Simulation summary

With DD-PBE0, we obtain for H interstitial in 1:1:1 (In:Ga:Mg) amorphous In-Ga-Mg oxide (154-atom sample no. 2) (remark: a learned potential made the glass; not checked against measurements) a level depth E_C − ε(+1/-1) with each charge at its own most stable site (charge -1 limited to the hydride form) of -0.01 eV and a CTL (+1/-1) depth from the CBM, most stable site at each charge of 0.30 eV.
With r²SCAN on r²SCAN+rVV10 geometries, we obtain for a free-standing (112) film of 8 cation layers cut from tetragonal (P42/nmc) HfO2 (indexed on a 3.6 × 3.6 × 5.2 Å cell, with 1 NH3 taken up on each face per 36 Å² cell) (remark: not checked against measurements; the bare film is only metastable; it may have no barrier to the lower form; only metastable) a ΔE_ads per NH₃ vs. the bare slab (exothermic if negative) of -1.895 eV.